Simulation summary

According to GGA-PBEsol, tetragonal Rb$_{3}$TcO$_{4}$ (I$\bar{4}$2m, No. 121) (under uniaxial strain of +2% in the [100] direction, other dimensions fixed) has an energy relative to the unstrained cell of 1.446 meV/atom and a uniaxial stress, positive in tension of 1.310 GPa.